Q: What does RPBE//rev-vdW-DF2 give for the reaction CH3* → CH2* + H* on Si-terminated Mo3Si(110) precovered with 7.4 CH3 per nm² (in-plane cell area 1.35 nm²) (remark: the layer rearranges into a lower form than its reference; the layer has a lower arrangement that the search missed; the barrier may be too high, as the path starts above the reactants' lowest state)?
A: The reverse barrier referenced to the products adsorbed separately is 0.73 eV.

Task: estimate the r²SCAN+rVV10//rev-vdW-DF2 result for the elementary step TaCl* → Ta* + Cl* on the Si-terminated TaSi2(10-12) surface bearing 5.2 pre-adsorbed Cl per nm² (in-plane cell area 1.53 nm²) (remark: the same calculation in rev-vdW-DF2 missed its lab check on clean surfaces' barriers; the surface itself rearranges; the barrier may be too high, as the path starts above the reactants' lowest state; the saddle has no imaginary mode on a rigid slab; the layer rearranges into a higher form than its reference, and a lower one may exist; the barrier may be too low, as DFT didn't follow the whole path).
Answer: reverse barrier referenced to the products adsorbed separately 1.94 eV

Q: What does optB88-vdW//rev-vdW-DF2 give for the reaction HCOOH* → HCO* + OH* on Ru(0001) precovered with 1.3 dmbd per nm² (1.59 nm² cell, dmbd: 2,3-dimethylbutadiene) (remark: the same calculation in rev-vdW-DF2 missed its lab check on clean surfaces' barriers; an adsorbed state may be short-lived)?
A: The reverse barrier referenced to the products adsorbed separately is 0.59 eV.

Task: estimate the optB88-vdW//rev-vdW-DF2 result for the surface reaction SiH3Cl* → SiH2Cl* + H* over NiSi(111) (Ni/Si termination) at a Me-amd coverage of 1.9 per nm² (1.54 nm² cell, Me-amd: N,N'-dimethylacetamidinate) (remark: the same calculation in rev-vdW-DF2 missed its lab check on clean surfaces' barriers; the layer rearranges into a higher form than its reference, and a lower one may exist; the search may have missed a lower arrangement of the layer; the barrier may be too low, as DFT didn't follow the whole path; getting through the layer probably has a higher barrier).
Answer: reverse barrier referenced to the products adsorbed separately 1.28 eV and energy of the activated complex relative to the reactant in the gas phase -0.34 eV

Q: What does RPBE//rev-vdW-DF2 give for Cl transfer to the surface (WO2Cl2* → WO2Cl* + Cl*) on the Si-terminated (112) slab of tetragonal WSi2 with a preadsorbed O layer of 12.9 atoms nm⁻² (in-plane cell area 1.24 nm²) (remark: the surface itself rearranges; the layer rearranges into a higher form than its reference, and a lower one may exist; may include a further rebuilding of the surface)?
A: The reverse barrier referenced to the products adsorbed separately is 1.69 eV.

Q: What does optB88-vdW//rev-vdW-DF2 give for H transfer to the surface (SiH3Cl* → SiH2Cl* + H*) on the Si-terminated (112) slab of tetragonal MoSi2 with a preadsorbed I layer of 5.6 atoms nm⁻² (in-plane cell area 1.24 nm²) (remark: the same calculation in rev-vdW-DF2 missed its lab check on clean surfaces' barriers; the surface itself rearranges; the layer rearranges into a higher form than its reference, and a lower one may exist; an adsorbed state may be short-lived; the search may have missed a lower arrangement of the layer)?
A: The reverse barrier referenced to the products adsorbed separately is 1.07 eV.

Task: estimate the rev-vdW-DF2 result for the dissociation of adsorbed N2O into adsorbed NO and N on CH2CHCH2-precovered Mo(110) (2.7 CH2CHCH2 per nm²) (in-plane cell area 1.12 nm²) (remark: this method missed its lab check on clean surfaces' barriers).
Answer: reverse barrier referenced to the products adsorbed separately 2.32 eV and energy of the activated complex relative to the reactant in the gas phase -2.65 eV

Q: What does r²SCAN+rVV10//rev-vdW-DF2 give for dissociation of adsorbed NiCl2 into adsorbed NiCl and adsorbed Cl on Ni-terminated δ-Ni2Si(100), axes ordered b < a < c, at a CH3 precoverage of 7.6 nm⁻² (in-plane cell area 1.05 nm²) (remark: the same calculation in rev-vdW-DF2 missed its lab check on clean surfaces' barriers; the surface itself rearranges; the layer rearranges into a higher form than its reference, and a lower one may exist; the saddle has no imaginary mode on a rigid slab; the search may have missed a lower arrangement of the layer)?
A: The reverse barrier referenced to the products adsorbed separately is 0.63 eV.

Task: estimate the optB88-vdW//rev-vdW-DF2 result for the reaction Rh(hfac)(CO)2* → Rh(CO)2* + hfac* on Rh(111) precovered with 2.5 I per nm² (1.57 nm² cell, hfac: hexafluoroacetylacetonate) (remark: the same calculation in rev-vdW-DF2 missed its lab check on clean surfaces' barriers; a ligand is bound by another atom than usual; the barrier may be too high, as the path starts above the reactants' lowest state).
Answer: reverse barrier referenced to the products adsorbed separately 0.98 eV

Q: What does RPBE//rev-vdW-DF2 give for the reaction H2* + Cl* → HCl* + H* on Al-terminated Al3Ta(110) precovered with 8.6 Cl per nm² (in-plane cell area 1.4 nm²) (remark: the surface itself rearranges; the layer rearranges into a lower form than its reference; the layer has a lower arrangement that the search missed; may include a further rebuilding of the surface)?
A: The reverse barrier referenced to the products adsorbed separately is 2.09 eV.

Q: What does RPBE//rev-vdW-DF2 give for chlorine transfer to the surface (SiHCl3* → SiHCl2* + Cl*) on Si-terminated CoSi2(111) with an initial Si adatom density of 16.1 nm⁻² (in-plane cell area 1.12 nm²)?
A: The reverse barrier referenced to the products adsorbed separately is 1.67 eV and the energy of the activated complex relative to the reactant in the gas phase is 1.26 eV.

Task: estimate the RPBE//rev-vdW-DF2 result for the reaction H2* → 2 H* on Al/Co-terminated CoAl(110) precovered with 14.3 Al per nm² (0.91 nm² cell).
Answer: reverse barrier referenced to the products adsorbed separately 1.70 eV and energy of the activated complex relative to the reactant in the gas phase 0.70 eV

Task: estimate the optB88-vdW//rev-vdW-DF2 result for SiH3CH3* → SiH2CH3* + H* on a CoSi(100) slab (Co/Si-terminated) with a preadsorbed EtCp coverage of 1.9 nm⁻² (in-plane cell area 1.56 nm²) (remark: the same calculation in rev-vdW-DF2 missed its lab check on clean surfaces' barriers).
Answer: reverse barrier referenced to the products adsorbed separately 0.45 eV and energy of the activated complex relative to the reactant in the gas phase -0.95 eV

Task: estimate the RPBE//rev-vdW-DF2 result for CH3CH2OH(ads) → CH2CH2OH(ads) + H(ads) on Ir(111) with 1.9 nm⁻² of preadsorbed hexafluoroacetylacetonate (1.61 nm² cell, hfac: hexafluoroacetylacetonate).
Answer: reverse barrier referenced to the products adsorbed separately 0.25 eV

Task: estimate the rev-vdW-DF2 result for the reaction Al(CH3)3* → Al(CH3)2* + CH3* on Al/Ni-terminated NiAl(110) precovered with 22.4 Ni per nm² (0.94 nm² cell) (remark: this method missed its lab check on clean surfaces' barriers; an adsorbed state may be short-lived; the surface itself rearranges; the program warned about an electronic state; the layer rearranges into a lower form than its reference).
Answer: reverse barrier referenced to the products adsorbed separately 0.34 eV

Q: What does optB88-vdW//rev-vdW-DF2 give for the reaction CH2CHCH2* → CH2CHCH* + H* on Si-terminated MnP-type RhSi(011) (axes b < a < c) precovered with 10.1 Si per nm² (in-plane cell area 1.58 nm²) (remark: the same calculation in rev-vdW-DF2 missed its lab check on clean surfaces' barriers; the surface itself rearranges; the search may have missed a lower arrangement of the layer)?
A: The reverse barrier referenced to the products adsorbed separately is 2.19 eV and the coverage-induced shift of the transition-state energy from its clean-surface value, both relative to the gas phase is 0.62 eV.